Computed values

Task: estimate the HISS result for Sc2NbGaC (P4/mmm, #123).
Answer: cell volume per atom 16.6 Å³/atom